Crystal & Case & Method & Remark & E_a,app (from the gas-phase reactant) [eV] \\
\hline
elementary step HCOOH* → HCOO* + H* on CH2CHCHCH2-covered Ru(0001) with 2.0 preadsorbed CH2CHCHCH2 per nm² & slab cell with a surface area of 1.02 nm² & r2SCAN+rVV10//rev-vdW-DF2 & the same calculation in rev-vdW-DF2 missed its lab check on clean surfaces' barriers; any barrier to entering the layer is left out & -0.87 \\
CH3OH(a) → CH3(a) + OH(a) on Mo(110) precovered with 3.6 × 10¹⁴ PF3/cm² & slab cell with a surface area of 1.12 nm² & r2SCAN+rVV10//rev-vdW-DF2 & the same calculation in rev-vdW-DF2 missed its lab check on clean surfaces' barriers; any barrier to entering the layer is left out & -0.16 \\